When an O atom (bonded to 4 In at 2.10 to 2.17 Å; 3.0 Å from the defect's centre; 2.4 Å into the amorphous In2O3 from the interface) at an O vacancy with added N (charge -1; at the interface) in a stack of amorphous HfO<sub>2</sub> film on amorphous In<sub>2</sub>O<sub>3</sub> is calculated with HSE06 ΔSCF (remark: atoms' shifts narrowly missed their lab check; one small model of the interface), the O 1s CLS vs. the same atom with the defect absent is -0.26 eV. We ran HSE06 ΔSCF on r2SCAN geometries on N on O's site next to Ti on Mg's site in MgO in Fm-3m (charge +1, atom: O with 1 Ti at 2.04 Å and 5 Mg at 2.12 to 2.20 Å, 2.0 Å from the defect) (remark: such values missed their lab check) and found that its O 1s core-level shift relative to the perfect crystal is 0.82 eV. When a defect pair of O incorporated on the N sublattice and Hf incorporated on the Si sublattice in beta-N<sub>4</sub>Si<sub>3</sub> (charge -3, on the N site with 3 Si at 1.73 to 1.74 Å, atom: O with 1 Si at 1.65 Å and 1 Hf at 1.99 Å, part of the defect) is calculated with PBEsol ΔSCF on r2SCAN geometries (remark: such values missed their lab check), the O 1s core-level binding energy shift relative to substitutional O on the N site in charge state +1 is -5.69 eV. We ran HSE06 ΔSCF on r2SCAN geometries on the O atom (of those within 4 Å) whose 1s level changes most at an O vacancy (charge 0) in InGaZnO<sub>4</sub> in a low-density amorphous state at 5.24 g/cm³ (remark: not checked against measurements; a learned potential made the glass; some sites aren't minima in HSE06; some sites include a lasting rearrangement of the glass) and found that its O 1s ⟨ΔE<sub>b</sub>⟩ over 33 sites (zero at the mean O binding energy of the film without defects) is 0.05 eV, its XPS binding-energy shift of O 1s from the oxygen average in the defect-free film (lowest value among 33 sites) is -0.81 eV, its shift in O 1s core-electron binding energy (ΔCEBE) from the O average of the film without defects, maximum of 33 sites is 0.95 eV and its 1-sigma scatter of the oxygen 1s core-electron binding energy shift (ΔCEBE) across 33 sites is 0.46 eV.